Computed values

At the HISS level, a regular Ge-Si bond near the interface of SiO2 on Ge(001) (0.2 Å into the amorphous SiO2 from interface 2, at a site bonded to 2 Ge + 1 O + 1 Si) (remark: one site in one model; one charge is only metastable; includes a wider rearrangement of the stack; the defect moves or rebonds away from this site; a lower state of another sort isn't counted; not converged with the cell's size; the same calculation in HSE06 missed its lab check) shows a transition level above valence band of Ge (+2/0) of -0.05 eV.
According to PBEsol on HSE06 geometries, Si_As-Ga_As in cubic GaAs (charge 0, spin 1/2, about C1 symmetry, nucleus: Ga with 3 As at 2.43 to 2.47 Å and 1 Ga at 2.52 Å, 2.52 Å from the atom with the most spin) (remark: sensitive to the k-mesh; the isotropic part lacks core polarization) has an isotropic ⁶⁹Ga hyperfine coupling a of 166 MHz and an axial ⁶⁹Ga hyperfine coupling b (A∥ = a + 2b) of 34.7 MHz.
According to LAK on r2SCAN geometries, an O atom (bonded to 4 In; 2.90 Å from the defect) at an O vacancy holding one H (charge +1; as H on metal; the missing O was bonded to 3 In; nearest metals In at 2.0 Å, In at 2.3 Å, In at 3.4 Å, In at 3.6 Å and In at 3.8 Å) in amorphous In-Zn oxide (In:Zn = 2:1) (remark: such values missed their lab check; a learned potential made the glass) has a quadrupole coupling C_Q of ¹⁷O of 2.73 MHz.
At the LAK with a full core hole on r2SCAN geometries level, an O atom (neighbours Ga at 1.82 Å (which has 4 O), Ga at 1.84 Å (4 O), Ga at 1.99 Å (5 O)) in a-GaZnO (Ga:Zn = 2:1) (quenched sample no. 3, free of defects, convolved with a 1 eV broadening function, energies calibrated on the observed peak of ZnO) (remark: not checked against measurements; a learned potential made the glass) shows a peak cross-section of the O K-edge absorption (1st of 3 peaks) of 1.19 Mb, a peak cross-section of the O K-edge absorption (2nd of 3 peaks) of 1.01 Mb and a peak cross-section of the O K-edge absorption (3rd of 3 peaks) of 0.56 Mb.
At the harmonic transition-state theory on RPBE//rev-vdW-DF2 level, NH2NH* → NHNH* + H* on Pt(111) shows a log10 of the forward rate constant in s⁻¹ (200 °C) of 4.6, a log10 of the forward rate constant in s⁻¹ (300 °C) of 6.1, a log10 of the forward rate constant in s⁻¹ (400 °C) of 7.2 and a log10 of the backward rate constant in s⁻¹ (300 °C, per site at unit coverages) of 7.3.
According to PBEsol, diffusion of the interstitial O along the (111) twin boundary in MnP-type NiSi (remark: not checked against measurements; some host atoms leave their sites in the lowest form) has a segregation energy from the same defect in bulk NiSi (negative if bound) of -1.67 eV.
According to r2SCAN, Ir_C in W2C (P-31m, #162) (most favorable crystallographically distinct site) has a Bader charge of Ir of -1.31 e, a magnetic moment of Ir of 0 μB, a relaxation volume of 14.7 Å³ and a shortest Ir-W distance of 2.34 Å.
According to PBEsol ΔSCF on HSE06 geometries, an O atom (bonded to 1 H at 0.98 Å, 1 Zn at 1.96 Å and 1 Ga at 1.99 Å; bonded to the added H; 1.7 Å into the amorphous InGaZnO4 from the interface) at Cu on Ga's site with added H (charge 0; spin moment 1 μB; 1.5 Å into the amorphous InGaZnO4 from the interface) in a stack of amorphous Al2O3 on amorphous InGaZnO4 (remark: atoms' shifts narrowly missed their lab check; one small model of the interface; the mean of any spin-split line; includes a wider rearrangement of the stack) has a core-level O 1s binding-energy shift (relative to the same atom without the defect) of 1.96 eV.
At the rev-vdW-DF2 level, the reaction Ru(acac)3* → Ru(CH3C(O)CC(CH3)O)(acac)2* + H* on Al-terminated RuAl(100) precovered with 4.3 C2H5 per nm² (1.61 nm² cell, acac: acetylacetonate) shows a C-H distance in the transition state (breaking bond) of 1.66 Å, a magnitude of the transition state's imaginary frequency (rigid slab) of 1310 cm-1, a net Bader charge on the adsorbate in the transition state of -2.86 e and a zero-point correction to the forward barrier of -0.19 eV.
At the rev-vdW-DF2 on r2SCAN+rVV10 geometries level, one He atom in amorphous TiSi2O6 (at one cell's lowest site, centred 2.87 Å from the nearest atom of the undisturbed glass, closest contact He to O 3.11 Å) (remark: not checked against measurements; a learned potential made the glass; bonds of the glass change; counted from a lower form of the glass) shows a solution energy (from the free gas, negative if bound) of -0.06 eV.
At the r2SCAN on HSE06 geometries level, Ag_i in 4H-SiC (P63mc, #186) (4H polytype, charge 0, spin 1/2, about Cs symmetry, nucleus: C with 3 Si at 1.77 to 1.85 Å and 1 Ag at 2.00 Å, 3.34 Å from the atom with the most spin) (remark: this charge is never the stable one; in a test radical the isotropic part was over 25% off the all-electron value) shows an isotropic ¹³C hyperfine coupling a of 9.31 MHz and an axial ¹³C hyperfine coupling b (A∥ = a + 2b) of 6.22 MHz.
According to PW6B95-D3(BJ)//ωB97X-D3(BJ), the gas-phase oxygen atom transfer reaction CoCl2 + N2O → CoOCl2 + N2 (remark: the same calculation in ωB97M-V missed its lab check on activation energies; a far lower saddle may exist) has an activation enthalpy at 298 K (from separated reactants, quartet path) of 148.3 kJ/mol.